Computed values

Task: estimate the r2SCAN result for CaLaY2S4 (P2/m).
Answer: V/N 22.6 A^3/atom

Q: What does r2SCAN give for RbAg2F5 (C2/c)?
A: The V/N is 17.8 A^3/atom.

Task: estimate the r2SCAN+rVV10 result for GaTiSe3 (P21/m).
Answer: V/N 23.5 A^3/atom

Task: estimate the r2SCAN result for Au3InSb2 (I4/mmm).
Answer: V/N 23.2 A^3/atom

Task: estimate the r2SCAN result for NdAlGe2O7 (P2_1/c).
Answer: V/N 12.2 A^3/atom

Q: What does r2SCAN give for Sr5Cu2N4 (P4/ncc)?
A: The V/N is 21.1 A^3/atom.

Q: What does r2SCAN+rVV10 give for BaCd2BiSb (P3m1)?
A: The V/N is 33.0 A^3/atom.

Task: estimate the r2SCAN+U result for LiMn2SnO6 (P1).
Answer: V/N 10.3 A^3/atom